Simulation summary

When CrCo5 [P-62m] is calculated with DFT (PBEsol) (remark: doubtful), the density of states within about 0.2 eV of the Fermi level is 1.048 states/eV per atom, the spin polarisation near the Fermi level is -20.67 % and the largest spin moment on one atom is 1.293 μB.
When 2H-tantalum diselenide [P63/mmc] (-3% [11-20] uniaxial strain) is calculated with DFT (r2SCAN), the density of states within about 0.2 eV of the Fermi level is 0.759 states/eV per atom.